Computed values

Task: estimate the hybrid DFT (HSE06) result for Au2CuSn [P4/mmm].
Answer: B_0 107 GPa

Task: estimate the DFT (PBEsol) result for tetragonal TaV6 [I4/mmm].
Answer: B_0 198 GPa

Q: What does SevenNet-0+D3(BJ) (machine-learned potential) give for triclinic Zr2PdS6 [P-1] (remark: doubtful: it relaxed to a cell whose proportions differ from the given one's by over 8%)?
A: The B_0 is 55 GPa.

Q: What does SevenNet-0 (machine-learned potential) give for monoclinic Ni2AgCu2Al5 [C2/m]?
A: The B_0 is 103 GPa.

Task: estimate the SevenNet-0+D3(BJ) (machine-learned potential) result for monoclinic Ba2Zn2PSbO [Cm] (remark: doubtful: it relaxed to a cell whose proportions differ from the given one's by over 8%).
Answer: B_0 42 GPa

Q: What does hybrid DFT (HSE06) give for orthorhombic NbAg2 [Immm] (constrained to the NbPt2 lattice)?
A: The B_0 is 223 GPa.

Task: estimate the DFT (PBEsol) result for Na2HgGeS4 [I-42m].
Answer: B_0 39 GPa

Q: What does MACE-MPA-0 (machine-learned potential) give for tetragonal RuNi12Ga3 [P4/mmm]?
A: The B_0 is 184 GPa.

Q: What does PET-MAD-S 1.6 (machine-learned potential) give for monoclinic Ag2CdSiS2Se2 [C2]?
A: The B_0 is 52 GPa.

Task: estimate the DFT (r2SCAN) result for orthorhombic InSbO4 [Cmmm] (constrained to the BiSbO4 lattice).
Answer: B_0 73 GPa

Q: What does MACE-MPA-0+D3(BJ) (machine-learned potential) give for C16H22O8 [P-1]?
A: The B_0 is 14 GPa.

Task: estimate the DFT (r2SCAN) result for Au4MnGa [Cmmm].
Answer: B_0 129 GPa

Task: estimate the DFT (r2SCAN) result for Sr2CdAl7 [P-4m2].
Answer: B_0 57 GPa

Task: estimate the MACE-MPA-0 (machine-learned potential) result for VSb3N5 [Cm].
Answer: B_0 61 GPa

Task: estimate the DFT (PBEsol) result for tetragonal MgTiN2 [I-42d].
Answer: B_0 147 GPa

In experiments on Li (Im-3m), the bulk modulus is 11.1 GPa (293 K).
Q: What does MACE-MPA-0 (machine-learned potential) give for 9R Li?
A: The B_0 is 14 GPa.